Computed values

Q: What does rev-vdW-DF2 give for the reaction Hf(cyclo[CCHCHCHCH])Cp(NH)Cl* → Hf(cyclo[CCHCHCHCH])CpCl* + NH* on Hf/N-terminated HfN(100)?
A: The Hf-N distance in the transition state (breaking bond) is 3.64 Å, the magnitude of the transition state's imaginary frequency (rigid slab) is 138 cm-1, the net Bader charge on the adsorbate in the transition state is -1.80 e and the zero-point correction to the forward barrier is -0.06 eV.